| compound | space group | case | theory | result |
|---|---|---|---|---|
| TiSiGe | C2/m | +1.2% biaxial strain in the (001) plane | revTPSS | density of states N(E) averaged over approximately E_F ± 0.4 eV 0.325 states/eV per atom |
| MnCo2 | P-3m1 | - | LDA | cell volume per atom 9.7 Å^3/atom |